Computed values

compound & space group & method & formation energy per atom [eV per atom] \\
\hline
KLaTe4 & P4/nbm, #125 & r2SCAN meta-GGA & -1.20 \\
BiH56I9N4Si24 & P-1, #2 & r2SCAN meta-GGA & -0.13 \\